Computed values

Formula & Space group & System & experiment & Theory & Remark & Result \\
\hline
wurtzite CdTe & P63mc & (10-10) surface, 12.1 Å film & - & BLYP & doubtful: it includes the strain energy of another functional's geometry & surface energy 0.11 J m⁻² \\
2H-Ag & - & (10-10) facet, thickness t = 7.4 Å & Ag (Fm-3m): mean surface energy 1.12 J/m² (solid at melting point) & SevenNet-l3i5 (machine-learned potential) & - & surface energy 0.70 J m⁻² \\
GaInS3 & C2/m & - & - & DFT (LDA) & doubtful & hole conductivity effective mass (directional harmonic mean) 1.079 m₀ \\
B2 TaW & - & (110) facet, thickness t = 9.2 Å & - & DFT (LDA) & doubtful: it includes the strain energy of another functional's geometry & surface energy 3.25 J m⁻² \\
In2Ga3AlSb6 & Cm & - & - & PET-OMat-S (machine-learned potential) & - & V/N 32.2 A^3/atom \\
Na3As-type Na3P & - & (0001) facet, thickness t = 4.4 Å & - & DFT-PBE & - & E_vac − E_VBM 2.60 eV \\
RuNiSi2 & P21 & (100) surface, 4.6 Å film & - & DFT-PBEsol & - & average distance from each atom to its closest neighbor 2.312 Å; film thickness (nucleus to nucleus) 3.333 Å; shortest interatomic distance d_min 2.306 Å \\
HfO4W & P4/mmm & (101) facet, thickness t = 8.6 Å & - & DFT (LDA) & - & work function 4.17 eV \\